Computed values

Formula; Space group; System; Functional; Remark; Result; measured
KLi2Ba4Ru2H15; P-3m1; -; r2SCAN meta-GGA; -; "density 4.37 g/cm³; cohesive energy 3.05 eV/atom"; -
Y2Au6Cd; Fmmm; -; r2SCAN meta-GGA; -; net magnetic moment 0.00 μB/atom; -
NaBaBr3; Pnma; temperature: 300; r2SCAN meta-GGA; -; "lattice thermal conductivity in its best direction at 300 K by the Boltzmann equation in r2SCAN 0.49 W/(m K); mean lattice thermal conductivity with one isotope of each element at 300 K by the Boltzmann equation in r2SCAN 0.42 W/(m K); share of the heat-carrying phonons' scattering that is by four-phonon collisions at 300 K by the Boltzmann equation in r2SCAN 24.0 %; free path beyond which half of the heat is carried at 300 K by the Boltzmann equation in r2SCAN 3.8 nm; lattice thermal conductivity along a at 300 K by the Boltzmann equation in r2SCAN 0.49 W/(m K); lattice thermal conductivity along b at 300 K by the Boltzmann equation in r2SCAN 0.40 W/(m K)"; -
Mg2ZrSnO6; R3; -; r2SCAN meta-GGA; -; bulk modulus 157 GPa; -
Ag2CdP8; P21/c; temperature: 300, bands: hse06, carriers: holes, doping: 19; strained cells' levels (r2SCAN, without spin-orbit coupling); -; holes' deformation potential 2.9 eV; -
La4InS3; Pm-3m; compare: mixture; RPBE; -; "volume in RPBE 28.89 Å³ per atom; formation energy in RPBE -1.582 eV per atom"; -
Cs2Te2S; Pnma; -; r2SCAN meta-GGA; -; electronic permittivity by r2SCAN 5.49; -
GeSe; P63mc; -; r2SCAN+rVV10; -; formation energy -0.17 eV/atom; GeSe (Pnma): formation enthalpy -50.3 kJ/mol (298.15 K, fluorine combustion calorimetry)
monoclinic CuO; C2/c; -; r2SCAN+U; -; net magnetic moment 0.00 μB/atom; -
BeSiAs2; P-4m2; temperature: 300; Boltzmann equation in r2SCAN; -; "mean lattice thermal conductivity in r2SCAN at 300 K 157.3 W/(m K); lattice thermal conductivity in its worst direction at 300 K by the Boltzmann equation in r2SCAN 125.36 W/(m K); ratio of the best direction's lattice thermal conductivity to the worst's at 300 K by the Boltzmann equation in r2SCAN 1.38; mean width of the phonons, as a share of their frequency, at 300 K by the Boltzmann equation in r2SCAN 0.25 %; share of the lattice thermal conductivity that is tunnelling between modes at 300 K by the Boltzmann equation in r2SCAN 0.04 %"; -
LiGaO2; Pmc21; -; a calculation of effective masses (r2SCAN on HSE06's structure, without spin-orbit coupling); -; "distance from the electrons' edge to the other spin's 0.00 eV; electrons' distance to the next band at their edge 3.14 eV; holes' least distance to the next band, among the states near their edge 0.02 eV; hole mass in the lightest direction 1.33 mₑ; hole mass in the heaviest direction 8.56 mₑ; distance from the holes' edge to the other spin's 0.00 eV"; -
MgGe(BO3)2; R-3; temperature: 300; r2SCAN meta-GGA; -; "lattice thermal conductivity in its best direction at 300 K by the Boltzmann equation in r2SCAN 21.76 W/(m K); mean lattice thermal conductivity with one isotope of each element at 300 K by the Boltzmann equation in r2SCAN 19.72 W/(m K); share of the heat-carrying phonons' scattering that is by four-phonon collisions at 300 K by the Boltzmann equation in r2SCAN 2.9 %; free path beyond which half of the heat is carried at 300 K by the Boltzmann equation in r2SCAN 40.4 nm; lattice thermal conductivity along a at 300 K by the Boltzmann equation in r2SCAN 21.76 W/(m K); lattice thermal conductivity along b at 300 K by the Boltzmann equation in r2SCAN 21.76 W/(m K)"; -
As2S3; R-3m; -; r2SCAN+rVV10; -; "density 4.01 g/cm³; energy above competing phases 100 meV/atom; cohesive energy 3.14 eV/atom"; "As2S3 (orpiment, P21/c): density 3.48 g/cm³; As2S3 (phase not stated): cohesive energy 3.32 eV per atom (heats of formation)"
SrGa2P2; P2/m; temperature: 900, bands: hse06, carriers: holes, doping: 19; strained cells' levels (r2SCAN, without spin-orbit coupling); -; holes' deformation potential 1.8 eV; -
Al3O3(PO4); P31m; -; r2SCAN meta-GGA; -; formation energy -2.99 eV/atom; -
ZrPtPb; F-43m; -; r2SCAN meta-GGA; -; calculated band gap 0.95 eV; -
TmHO; F-43m; -; HSE06 hybrid DFT; 4f levels left out; "calculated least direct gap 5.66 eV; calculated band gap with spin-orbit coupling 5.08 eV"; -
K7Pd6Se12I; R3m; -; r2SCAN meta-GGA; -; formation energy -0.83 eV/atom; -
YIrH6; R-3m; -; r2SCAN meta-GGA; -; net magnetic moment 0.00 μB/atom; -
BeFeSiO4; R3; -; r2SCAN+U, at 300 K with vibrations; -; volume at 300 K with vibrations by r2SCAN+U 10.82 Å³ per atom; -
LiN3; C2/m; -; r2SCAN meta-GGA; -; "shear modulus 16 GPa; Young's modulus 43 GPa"; -
SmAl2C2; P63/mmc; -; r2SCAN meta-GGA; -; "shear modulus 120 GPa; Young's modulus 284 GPa"; -
MgO; Fm-3m; temperature: 300; Boltzmann equation in PET-OMat, on a structure that the potential relaxed and DFT didn't; -; "share of the lattice thermal conductivity that is tunnelling between modes at 300 K by the Boltzmann equation in a learned potential 0.60 %; share of the heat-carrying phonons' scattering that is by four-phonon collisions at 300 K by the Boltzmann equation in a learned potential 12.3 %; free path beyond which half of the heat is carried at 300 K by the Boltzmann equation in a learned potential 33.2 nm; lattice thermal conductivity along a at 300 K by the Boltzmann equation in a learned potential 44.60 W/(m K); lattice thermal conductivity along b at 300 K by the Boltzmann equation in a learned potential 44.60 W/(m K); lattice thermal conductivity along c at 300 K by the Boltzmann equation in a learned potential 44.60 W/(m K)"; thermal conductivity 42 W/(m K) (ceramic, 293 K, commercial material), thermal conductivity 37 W/(m K) (ceramic, 300 K)
LuHf2B2N2; R-3m; spin-orbit: if heavy; the bands' velocities (r2SCAN, with PBEsol's spin-orbit correction); -; plasma energy in r2SCAN, with any correction for spin-orbit coupling 4.97 eV; -